Calculations on CsLiF2 (space group C2/c) with r²SCAN yield a one-dimensional r.m.s. amplitude of vibration of cesium atoms at 0 K of 0.048 angstrom, a one-dimensional r.m.s. amplitude of vibration of lithium atoms at 0 K of 0.081 angstrom and a one-dimensional r.m.s. amplitude of vibration of fluorine atoms at 0 K of 0.076 angstrom. Calculations on marcasite chromium diantimonide with r²SCAN yield a one-dimensional r.m.s. amplitude of vibration of chromium atoms at 0 K of 0.043 angstrom and a one-dimensional r.m.s. amplitude of vibration of antimony atoms at 0 K of 0.037 angstrom. Calculations on Zn2InPN4 (space group Pmn21) with r²SCAN yield a one-dimensional r.m.s. amplitude of vibration of zinc atoms at 0 K of 0.040 angstrom, a one-dimensional r.m.s. amplitude of vibration of indium atoms at 0 K of 0.034 angstrom, a one-dimensional r.m.s. amplitude of vibration of phosphorus atoms at 0 K of 0.037 angstrom and a one-dimensional r.m.s. amplitude of vibration of nitrogen atoms at 0 K of 0.050 angstrom. With r²SCAN+rVV10, we obtain for Pb2Cu3O2(NO3)2(SeO3)2 (space group #36) a one-dimensional r.m.s. amplitude of vibration of lead atoms at 0 K of 0.036 angstrom, a one-dimensional r.m.s. amplitude of vibration of copper atoms at 0 K of 0.043 angstrom, a one-dimensional r.m.s. amplitude of vibration of nitrogen atoms at 0 K of 0.062 angstrom, a one-dimensional r.m.s. amplitude of vibration of selenium atoms at 0 K of 0.039 angstrom and a one-dimensional r.m.s. amplitude of vibration of oxygen atoms at 0 K of 0.070 angstrom. Calculations on Pd5Cu5B2 (space group F-43m) with r²SCAN yield a one-dimensional r.m.s. amplitude of vibration of palladium atoms at 0 K of 0.036 angstrom, a one-dimensional r.m.s. amplitude of vibration of copper atoms at 0 K of 0.044 angstrom and a one-dimensional r.m.s. amplitude of vibration of boron atoms at 0 K of 0.065 angstrom. Calculations on RbMgBO3 (space group #198) with r²SCAN yield a one-dimensional r.m.s. amplitude of vibration of rubidium atoms at 0 K of 0.048 angstrom, a one-dimensional r.m.s. amplitude of vibration of magnesium atoms at 0 K of 0.053 angstrom, a one-dimensional r.m.s. amplitude of vibration of boron atoms at 0 K of 0.055 angstrom and a one-dimensional r.m.s. amplitude of vibration of oxygen atoms at 0 K of 0.062 angstrom. With r²SCAN, we obtain for Mo2Ga2C (space group P63/mmc) a one-dimensional r.m.s. amplitude of vibration of molybdenum atoms at 0 K of 0.031 angstrom, a one-dimensional r.m.s. amplitude of vibration of gallium atoms at 0 K of 0.045 angstrom and a one-dimensional r.m.s. amplitude of vibration of carbon atoms at 0 K of 0.051 angstrom. Calculations on PdSiF6 (space group #148) with r²SCAN yield a one-dimensional r.m.s. amplitude of vibration of palladium atoms at 0 K of 0.037 angstrom, a one-dimensional r.m.s. amplitude of vibration of silicon atoms at 0 K of 0.042 angstrom and a one-dimensional r.m.s. amplitude of vibration of fluorine atoms at 0 K of 0.060 angstrom. Calculations on Cu2ZnO4 (space group #160) with r²SCAN yield a one-dimensional r.m.s. amplitude of vibration of copper atoms at 0 K of 0.037 angstrom, a one-dimensional r.m.s. amplitude of vibration of zinc atoms at 0 K of 0.040 angstrom and a one-dimensional r.m.s. amplitude of vibration of oxygen atoms at 0 K of 0.054 angstrom. With r²SCAN, we obtain for delta-diyttrium trisulfide a one-dimensional r.m.s. amplitude of vibration of yttrium atoms at 0 K of 0.040 angstrom and a one-dimensional r.m.s. amplitude of vibration of sulfur atoms at 0 K of 0.051 angstrom. Calculations on Sr2Mn(OH)6 (space group #14) with r²SCAN+U yield a one-dimensional r.m.s. amplitude of vibration of strontium atoms at 0 K of 0.044 angstrom, a one-dimensional r.m.s. amplitude of vibration of manganese atoms at 0 K of 0.046 angstrom, a one-dimensional r.m.s. amplitude of vibration of oxygen atoms at 0 K of 0.068 angstrom and a one-dimensional r.m.s. amplitude of vibration of hydrogen atoms at 0 K of 0.140 angstrom. Calculations on SrCaAuAs (space group F-43m) with r²SCAN+rVV10 yield a one-dimensional r.m.s. amplitude of vibration of strontium atoms at 0 K of 0.044 angstrom, a one-dimensional r.m.s. amplitude of vibration of calcium atoms at 0 K of 0.056 angstrom, a one-dimensional r.m.s. amplitude of vibration of gold atoms at 0 K of 0.044 angstrom and a one-dimensional r.m.s. amplitude of vibration of arsenic atoms at 0 K of 0.047 angstrom. Calculations on K2PrBr5 (space group #62) with r²SCAN+rVV10 yield a one-dimensional r.m.s. amplitude of vibration of potassium atoms at 0 K of 0.068 angstrom, a one-dimensional r.m.s. amplitude of vibration of praseodymium atoms at 0 K of 0.039 angstrom and a one-dimensional r.m.s. amplitude of vibration of bromine atoms at 0 K of 0.052 angstrom. With r²SCAN, we obtain for Mo5Ge3 (space group I4/mcm) a one-dimensional r.m.s. amplitude of vibration of molybdenum atoms at 0 K of 0.034 angstrom and a one-dimensional r.m.s. amplitude of vibration of germanium atoms at 0 K of 0.037 angstrom. Calculations on TaCl4 (space group C2/m) with r²SCAN+rVV10 yield a one-dimensional r.m.s. amplitude of vibration of tantalum atoms at 0 K of 0.035 angstrom and a one-dimensional r.m.s. amplitude of vibration of chlorine atoms at 0 K of 0.058 angstrom. With r²SCAN, we obtain for LaGaOS2 (space group #29) a one-dimensional r.m.s. amplitude of vibration of lanthanum atoms at 0 K of 0.034 angstrom, a one-dimensional r.m.s. amplitude of vibration of gallium atoms at 0 K of 0.043 angstrom, a one-dimensional r.m.s. amplitude of vibration of oxygen atoms at 0 K of 0.057 angstrom and a one-dimensional r.m.s. amplitude of vibration of sulfur atoms at 0 K of 0.053 angstrom. With r²SCAN+U, we obtain for Ca2MnO3 (space group #71) a one-dimensional r.m.s. amplitude of vibration of calcium atoms at 0 K of 0.044 angstrom, a one-dimensional r.m.s. amplitude of vibration of manganese atoms at 0 K of 0.047 angstrom and a one-dimensional r.m.s. amplitude of vibration of oxygen atoms at 0 K of 0.059 angstrom. With r²SCAN, we obtain for CuRuTeO6 (space group #15) a one-dimensional r.m.s. amplitude of vibration of copper atoms at 0 K of 0.047 angstrom, a one-dimensional r.m.s. amplitude of vibration of ruthenium atoms at 0 K of 0.032 angstrom, a one-dimensional r.m.s. amplitude of vibration of tellurium atoms at 0 K of 0.031 angstrom and a one-dimensional r.m.s. amplitude of vibration of oxygen atoms at 0 K of 0.055 angstrom. With r²SCAN, we obtain for chalcopyrite zinc silicon nitride a one-dimensional r.m.s. amplitude of vibration of zinc atoms at 0 K of 0.039 angstrom, a one-dimensional r.m.s. amplitude of vibration of silicon atoms at 0 K of 0.038 angstrom and a one-dimensional r.m.s. amplitude of vibration of nitrogen atoms at 0 K of 0.047 angstrom. Calculations on AlTi4N3 MAX phase with r²SCAN yield a one-dimensional r.m.s. amplitude of vibration of aluminum atoms at 0 K of 0.052 angstrom, a one-dimensional r.m.s. amplitude of vibration of titanium atoms at 0 K of 0.037 angstrom and a one-dimensional r.m.s. amplitude of vibration of nitrogen atoms at 0 K of 0.048 angstrom. Calculations on Bi3InS6 (space group #36) with r²SCAN+rVV10 yield a one-dimensional r.m.s. amplitude of vibration of bismuth atoms at 0 K of 0.041 angstrom, a one-dimensional r.m.s. amplitude of vibration of indium atoms at 0 K of 0.043 angstrom and a one-dimensional r.m.s. amplitude of vibration of sulfur atoms at 0 K of 0.056 angstrom. Calculations on Tl4ThTe4 (space group #12) with r²SCAN+rVV10 yield a one-dimensional r.m.s. amplitude of vibration of thallium atoms at 0 K of 0.048 angstrom, a one-dimensional r.m.s. amplitude of vibration of thorium atoms at 0 K of 0.035 angstrom and a one-dimensional r.m.s. amplitude of vibration of tellurium atoms at 0 K of 0.044 angstrom. Calculations on Cs2HgSe2 (space group #55) with r²SCAN+rVV10 yield a one-dimensional r.m.s. amplitude of vibration of cesium atoms at 0 K of 0.052 angstrom, a one-dimensional r.m.s. amplitude of vibration of mercury atoms at 0 K of 0.046 angstrom and a one-dimensional r.m.s. amplitude of vibration of selenium atoms at 0 K of 0.054 angstrom. With r²SCAN, we obtain for marcasite iron ditelluride (space group #58) a one-dimensional r.m.s. amplitude of vibration of iron atoms at 0 K of 0.037 angstrom and a one-dimensional r.m.s. amplitude of vibration of tellurium atoms at 0 K of 0.032 angstrom. With r²SCAN, we obtain for Bi2TiO5 (space group #36) a one-dimensional r.m.s. amplitude of vibration of bismuth atoms at 0 K of 0.033 angstrom, a one-dimensional r.m.s. amplitude of vibration of titanium atoms at 0 K of 0.040 angstrom and a one-dimensional r.m.s. amplitude of vibration of oxygen atoms at 0 K of 0.065 angstrom. Calculations on D019 WCo3 (space group #194) with r²SCAN yield a one-dimensional r.m.s. amplitude of vibration of tungsten atoms at 0 K of 0.027 angstrom and a one-dimensional r.m.s. amplitude of vibration of cobalt atoms at 0 K of 0.036 angstrom. With r²SCAN+U, we obtain for CaCu3Fe2Sb2O12 (space group Pn-3) a one-dimensional r.m.s. amplitude of vibration of calcium atoms at 0 K of 0.052 angstrom, a one-dimensional r.m.s. amplitude of vibration of copper atoms at 0 K of 0.039 angstrom, a one-dimensional r.m.s. amplitude of vibration of iron atoms at 0 K of 0.038 angstrom, a one-dimensional r.m.s. amplitude of vibration of antimony atoms at 0 K of 0.028 angstrom and a one-dimensional r.m.s. amplitude of vibration of oxygen atoms at 0 K of 0.054 angstrom. Calculations on Li2CoW2O8 (space group #2) with r²SCAN+U yield a one-dimensional r.m.s. amplitude of vibration of lithium atoms at 0 K of 0.086 angstrom, a one-dimensional r.m.s. amplitude of vibration of cobalt atoms at 0 K of 0.041 angstrom, a one-dimensional r.m.s. amplitude of vibration of tungsten atoms at 0 K of 0.027 angstrom and a one-dimensional r.m.s. amplitude of vibration of oxygen atoms at 0 K of 0.055 angstrom. Calculations on Al2TeSe4 (space group #87) with r²SCAN+rVV10 yield a one-dimensional r.m.s. amplitude of vibration of aluminum atoms at 0 K of 0.054 angstrom, a one-dimensional r.m.s. amplitude of vibration of tellurium atoms at 0 K of 0.042 angstrom and a one-dimensional r.m.s. amplitude of vibration of selenium atoms at 0 K of 0.044 angstrom. With r²SCAN, we obtain for LuYO2(O2) (space group Cm) a one-dimensional r.m.s. amplitude of vibration of lutetium atoms at 0 K of 0.029 angstrom, a one-dimensional r.m.s. amplitude of vibration of yttrium atoms at 0 K of 0.033 angstrom and a one-dimensional r.m.s. amplitude of vibration of oxygen atoms at 0 K of 0.054 angstrom. Calculations on chalcopyrite BeSnAs2 with r²SCAN yield a one-dimensional r.m.s. amplitude of vibration of beryllium atoms at 0 K of 0.068 angstrom, a one-dimensional r.m.s. amplitude of vibration of tin atoms at 0 K of 0.037 angstrom and a one-dimensional r.m.s. amplitude of vibration of arsenic atoms at 0 K of 0.040 angstrom. Calculations on Ca2SnMoO6 (space group #14) with r²SCAN yield a one-dimensional r.m.s. amplitude of vibration of calcium atoms at 0 K of 0.048 angstrom, a one-dimensional r.m.s. amplitude of vibration of tin atoms at 0 K of 0.029 angstrom, a one-dimensional r.m.s. amplitude of vibration of molybdenum atoms at 0 K of 0.030 angstrom and a one-dimensional r.m.s. amplitude of vibration of oxygen atoms at 0 K of 0.057 angstrom.